Fe₇Co₂ (P-3m1) was studied in r²SCAN, where its interband ε2 (0.5 eV) equals 31, its interband ε2 (0.75 eV) equals 26, its interband ε2 (1 eV) equals 29, its interband ε2 (1.25 eV) equals 26, its interband ε2 (1.5 eV) equals 23 and its interband ε2 (2 eV) equals 21.
C18H12BeN2O2S2 (Aea2) was studied in r2SCAN+rVV10, where its field gradient Vzz (S) equals 16.1 ×10²¹ V/m², its field gradient's asymmetry (S) equals 0.45, its quadrupole coupling size (S) equals 27.0 MHz and its highest NQR line (S) equals 14.0 MHz.
Within r²SCAN, La₂Rh₃Zn (R-3m) is found to have a bulk modulus of 117 GPa.
Cr3RhS6 (R-3) was studied in r²SCAN, where its bulk over shear modulus equals 1.46, its longitudinal sound speed equals 5.99 km/s, its transverse sound speed equals 3.59 km/s, its mean sound speed equals 3.97 km/s, its Debye temperature equals 459 K and its minimum lattice thermal conductivity equals 1.1 W/(m K).
Sr2AlRuO6 (R-3m) was studied in r²SCAN, where its formation energy equals -2.56 eV per atom.
Within r²SCAN, CoInSn (Fddd) is found to have an elastic constant (C44) of 47.8 GPa, an elastic constant (C55) of 59.8 GPa and an elastic constant (C66) of 43.8 GPa.
Within r2SCAN+rVV10, C₁₃H₁₀AgF₃N₄O₃S (P-1) is found to have a nearest neighbours (C–H) of 1.08 Å, a nearest neighbours (C–N) of 1.28 Å, a nearest neighbours (C–F) of 1.34 Å, a nearest neighbours (C–C) of 1.38 Å, a nearest neighbours (O–S) of 1.45 Å and a nearest neighbours (Ag–N) of 2.13 Å.
Within r²SCAN, GaSnTaO6 (P-31c) is found to have a mean Bader basin volume (Ga) of 6.8 Å³, a mean Bader basin volume (Sn) of 10.0 Å³, a mean Bader basin volume (Ta) of 8.8 Å³ and a mean Bader basin volume (O) of 12.3 Å³.